crystal	symmetry	system	method	lattice constant a [Å]	lattice constant c [Å]	density [g/cm³]	mean distance to the nearest neighbour [Å]	shortest distance from Mo to its first shell of neighbours [Å]	longest distance from Mo to its first shell of neighbours [Å]
chromium molybdenum oxide (Cr2MoO9)	P4/mmm, no. 123	at a pressure of 2.5 GPa	GGA-PBEsol	3.656	10.87	3.929	1.805	1.828	1.890